{"formula": "Sc3Ag2Cu", "sg": "P-3m1", "xc": "DFT-r2SCAN", "bulk elastic modulus [GPa]": 91}
{"formula": "Sn8PdCoLa4", "sg": "No. 8", "xc": "PET-OMat-S (machine-learned potential)", "bulk elastic modulus [GPa]": 61}